First-principles data

BiBO3 [P2_12_12_1] by hybrid DFT (HSE06) => calculated least direct gap 4.89 eV, calculated band gap with spin-orbit coupling 4.22 eV